First-principles data

| compound | space group | experiment | functional | bulk modulus B0 [GPa] |
|---|---|---|---|---|
| Mg2ZnTeSe2 | Imm2, orthorhombic | - | r²SCAN+rVV10 | 51 |
| Ti2Re | P-3m1 | - | r²SCAN | 191 |
| CsBa4Sn4 | Pmmn, orthorhombic | - | r²SCAN+rVV10 | 11 |
| SrCaAlSbO6 | Pc | - | r²SCAN | 179 |
| Y6Mg3O2N2Se6F2 | P-1 | - | r²SCAN+rVV10 | 80 |
| Rh2SiSb | P2_1/m, monoclinic | - | GGA-PBEsol | 176 |
| RuIrZn6 | Fm-3m | - | r²SCAN | 163 |
| Sr8Ag3Te10 | P-3m1 | - | r²SCAN | 35 |
| CuGa3P2Se2 | P-4m2, tetragonal | - | r²SCAN | 78 |
| Ag7Au11In2 | R-3m, rhombohedral | - | r²SCAN | 125 |
| Lu2Co2Ga | Immm, orthorhombic | - | GGA-PBEsol | 118 |
| ramsdellite MnO2 | Pnma, orthorhombic | MnO2 (pyrolusite, P42/mnm): bulk modulus = 260 GPa (isothermal) | r²SCAN+rVV10 | 157 |
| Bi2MoO6 | Pca2_1, orthorhombic | - | r²SCAN | 46 |
| VTe | P4/nmm, tetragonal | - | r²SCAN+rVV10 | 26 |
| ZrTa2SnC2 | P-3m1, trigonal | - | r²SCAN | 172 |
| Ba4CaO4 | I4/m, tetragonal | - | r²SCAN | 44 |